DFT results

When InScBi [P4/nmm] (in the unit cell of MgScBi) is calculated with r2SCAN, the mean distance to the nearest neighbour is 3.050 Å and the mean distance from the In site to its 9 nearest neighbours is 3.156 Å.